DFT results

Calculations on a substitutional Au atom paired with a substitutional B atom (Au_Si–B_Si) in diamond cubic elemental silicon [Fd-3m] (charge 0, spin 1, about C1 symmetry, nucleus: Si with 4 Si at 2.35 to 2.36 Å, 6.81 Å from the atom with the most spin) with DD-PBE0 on HSE06 geometries (remark: the ground state is unsure) yield a site spin magnetisation (Voronoi-cell integration) of 0.030 electrons.
Calculations on Si-site W (W_Si) in 4H-carborundum (4H polytype, charge -1, spin 3/2, on the hexagonal site of Si, about C3v symmetry, nucleus: Si with 4 C at 1.85 to 1.90 Å, 3.05 Å from the atom with the most spin, mean of 3 alike) with r2SCAN on HSE06 geometries yield a site spin magnetisation (Voronoi-cell integration) of 0.082 electrons.